compound; case; functional; remark; reaction energy (each species adsorbed separately) [eV]
Ru(CH3C(O)CHC(CH2)O)(acac)* → Ru(acac)* + CH3C(O)CHC(CH2)O* on the Ru(10-11) surface; acac: acetylacetonate; r2SCAN+rVV10//rev-vdW-DF2; "this method puts whole depositions too far uphill; close to its periodic image, so may depend on the cell's size"; -0.37